Task: estimate the DFT-LDA result for a (112̄0) slab of GeSi₃ (P3m1) (9.6 Å film, hydrogen-capped).
Answer: slab thickness between the outermost non-H nuclei 7.728 Å and d_min (non-H atoms only) 2.332 Å